Simulation summary

HSEsol gives Cu2NiSn (Fm-3m) a magnetization M of 0.00 μ_B/atom.